crystal; theory; stretched Mo-H bond length in the TS geometry (bond breaking) [angstrom]; imaginary frequency of the transition state (magnitude, rigid slab) [cm⁻¹]; Bader charge on the adsorbate in the transition state (net) [e]; change in forward activation energy on including zero-point energy [eV]
reaction MoH(Cp)* → Mo(Cp)* + H* on Si-terminated Mo5Si3(110); rev-vdW-DF2; 2.15; 413; -0.01; -0.06